{"compound": "monoclinic TaVNb2O10", "space_group": "Pm", "method": "TPSS", "remark": "doubtful: it includes the strain energy of another functional's geometry", "energy relative to the composition-weighted average of TaNbO5 and VNbO5 in their Pmc21 forms [meV per atom]": 3.292}